Task: estimate the HSE06 result for hydrogen interstitial near the heterointerface of an amorphous SiO2 film on amorphous InGaZnO4 (6.0 Å into the amorphous InGaZnO4 from interface 2, bonded to 1 O at charge +1, bonded to 1 In + 1 Zn at charge -1) (remark: one site in one model; shallow levels aren't counted).
Answer: stable charge across the gap of amorphous InGaZnO4 1 e

Task: estimate the HSE06 result for an O-vacancy defect with H and F added, near the a-Al2O3/a-InGaZnO4 heterointerface (2.4 Å into the amorphous InGaZnO4 from interface 1) (remark: one site in one model; shallow levels aren't counted).
Answer: stable charge across the gap of amorphous InGaZnO4 2 e